Calculated properties

Within r2SCAN on HSE06 geometries, Sr on Hf's site next to Ta on Hf's site in monoclinic HfO2 (space group P21/c) (charge -2, spin 1/2, about C1 symmetry, nucleus: O with 1 Hf at 1.98 Å, 1 Ta at 2.00 Å and 1 Sr at 2.43 Å, 2.0 Å from the atom with the most spin) (remark: the sign means little, as η is near 1) is found to have a quadrupolar coupling constant χ of oxygen-17 of -1.91 MHz.